Simulation summary

With DFT (r2SCAN), we obtain for the (110) surface plane of rock-salt HfC in Fm-3m (slab thickness = 6.6 Å) a surface energy of 3.68 J/m2. As measured, HfC (phase not stated) has a mean surface energy of 1.825 J/m² (1773 K, multiphase equilibrium).
With PW91, we obtain for the (001) surface plane of arsenopyrite (FeAsS) (slab thickness = 7.9 Å) (remark: doubtful: it includes the strain energy of another functional's geometry) a surface energy of 1.17 J/m2.